{"compound": "free-standing Hf0.5Zr0.5O2 slab (parent phase: tetragonal P42/nmc, orientation: (101), cation layers: 6)", "system": "indexed on a 3.6 × 3.6 × 5.2 Å cell, Hf and Zr in alternate planes, with 2 H2O taken up on each face, doped with 1 Ti for Hf per 45 Å² cell, dopants in the second cation layer at the face with the higher vacuum level before doping", "method": "one-shot HSE06 on r2SCAN+rVV10 orbitals and geometries", "remark": "not checked against measurements", "solution energy relative to rutile TiO2 and monoclinic HfO2 [eV per Ti]": 0.057}